Simulation summary

## the gas-phase ligand exchange W(CH3)6 + Zn(C2H5)2 → W(C2H5)(CH3)5 + Zn(C2H5)(CH3)
ωB97X-D3(BJ) results
Zn-C distance (new bond in the second product): 1.94 Å
Zn-C Mayer bond order (new bond in the second product): 1.01
Hirshfeld charge on the Zn in the second product: 0.48 e

## reactant-side complex (gas-phase protolysis, Zn(C2H5)(NH2) + NH3 → Zn(NH2)2 + C2H6), S = 0
ωB97X-D3(BJ) results
Zn-C distance (bond that the reaction breaks): 1.97 Å
Zn-C Mayer bond order (bond that the reaction breaks): 0.98
H-N distance (bond that the reaction breaks): 1.01 Å
H-N Mayer bond order (bond that the reaction breaks): 0.98
Zn-N distance (bond that the reaction forms): 2.28 Å
Zn-N Mayer bond order (bond that the reaction forms): 0.24

## TS for the homogeneous vapor-phase exchange of ligands that converts W(CH3)6 and Zn(C2H5)2 into W(C2H5)(CH3)5 and Zn(C2H5)(CH3), step 1 of the 2-step singlet mechanism
ωB97X-D3(BJ) results
Zn-C distance (bond that the reaction forms): 2.67 Å
Zn-C Mayer bond order (bond that the reaction forms): 0.11